Computed values

- monoclinic VMo2NbO8 (P2/m, monoclinic), +0.5% biaxial strain in the (100) plane: PBEsol theoretical energy band gap 0.00 eV
- orthorhombic ordered ZnS0.25Se0.75 (Pmm2, orthorhombic): TASK theoretical energy band gap 3.02 eV
- YbPt5 (Cm), +2% biaxial strain in the (001) plane, other dimensions held: r²SCAN (remark: 4f levels left out) theoretical energy band gap 0.00 eV
- triclinic C12H4P2Se2 (P-1, triclinic), at 2 GPa: HSE06+D3 theoretical energy band gap 1.13 eV
- triclinic C18H10F6 (P-1, triclinic): DD-PBE0 theoretical energy band gap 2.93 eV
- orthorhombic Pb3SnS2Se2 (Pmm2, orthorhombic): HSE06 theoretical energy band gap 0.38 eV
- trigonal Ba3SrFe2S9 (P3m1, trigonal): HSE06 (remark: not the ground state) theoretical energy band gap 0.00 eV
- ZnMoF6 (R-3): r²SCAN theoretical energy band gap 0.58 eV